- Pd<sub>2</sub>CuZn in Fm-3m: r²SCAN phonon-limited resistivity at 300 K 2.7 μΩ cm